Calculated properties

Within ωB97X-D3(BJ), gaseous WCl2Br⁻ (quintet, anion of: bromodichlorotungsten) is found to have a minimum center–ligand bond length r(W–Cl) of 2.357 angstrom, a longest W–Cl distance from the central atom to a ligand of 2.372 angstrom, an interatomic distance d(W-Br) of 2.520 angstrom, a smallest angle between W–Br and W–Cl bonds at the same W atom of 93 deg, a widest angle at tungsten between W–Br and W–Cl bonds of 136 deg and a ∠Cl–W–Cl of 132 deg.

gaseous WCl4(NH2)⁺ (singlet, cation of: amidotetrachlorotungsten) was studied in ωB97X-D3(BJ), where its minimum center–ligand bond length r(W–Cl) equals 2.199 angstrom, its longest W–Cl distance from the central atom to a ligand equals 2.233 angstrom, its interatomic distance d(W-N) equals 1.901 angstrom, its smallest Cl–W–Cl bond angle equals 93 deg, its largest angle subtended at W by two Cl atoms equals 168 deg and its smallest angle between W–Cl and W–N bonds at the same W atom equals 84 deg.

Within ωB97X-D3(BJ), gaseous WCl5(SH)⁺ (doublet, cation of: pentachloro(sulfanyl)tungsten) is found to have a minimum center–ligand bond length r(W–Cl) of 2.189 angstrom, a longest W–Cl distance from the central atom to a ligand of 2.311 angstrom, an interatomic distance d(W-S) of 2.561 angstrom, a smallest Cl–W–Cl bond angle of 88 deg, a largest angle subtended at W by two Cl atoms of 166 deg and a smallest angle between W–Cl and W–S bonds at the same W atom of 70 deg.

Within ωB97X-D3(BJ), gaseous WCl5(NHMe)⁻ (doublet, anion of: pentachloro(methylamido)tungsten) is found to have a minimum center–ligand bond length r(W–Cl) of 2.339 angstrom, a longest W–Cl distance from the central atom to a ligand of 2.402 angstrom, an interatomic distance d(W-N) of 1.926 angstrom, a smallest Cl–W–Cl bond angle of 86 deg, a largest angle subtended at W by two Cl atoms of 176 deg and a smallest angle between W–Cl and W–N bonds at the same W atom of 86 deg.

gaseous WCl5(C2H4)⁺ (singlet, cation of: pentachloro(ethylene)tungsten) was studied in ωB97X-D3(BJ), where its minimum center–ligand bond length r(W–Cl) equals 2.179 angstrom, its longest W–Cl distance from the central atom to a ligand equals 2.247 angstrom, its centre-to-ligand W–C distance equals 2.816 angstrom, its smallest C2H4-W-Cl angle equals 79 degrees, its largest C2H4-W-Cl angle equals 180 degrees and its smallest Cl–W–Cl bond angle equals 89 deg.

Within ωB97X-D3(BJ), gaseous WCl5(OH)⁺ (doublet, cation of: pentachloro(hydroxo)tungsten) is found to have a minimum center–ligand bond length r(W–Cl) of 2.194 angstrom, a longest W–Cl distance from the central atom to a ligand of 2.442 angstrom, an interatomic distance d(W-O) of 1.810 angstrom, a smallest Cl–W–Cl bond angle of 63 deg, a largest angle subtended at W by two Cl atoms of 158 deg and a smallest angle between W–Cl and W–O bonds at the same W atom of 84 deg.

gaseous WCl4(OH) (name: tetrachloro(hydroxo)tungsten) was studied in ωB97X-D3(BJ), where its minimum center–ligand bond length r(W–Cl) equals 2.242 angstrom, its longest W–Cl distance from the central atom to a ligand equals 2.327 angstrom, its interatomic distance d(W-O) equals 1.841 angstrom, its smallest Cl–W–Cl bond angle equals 90 deg, its largest angle subtended at W by two Cl atoms equals 177 deg and its smallest angle between W–Cl and W–O bonds at the same W atom equals 88 deg.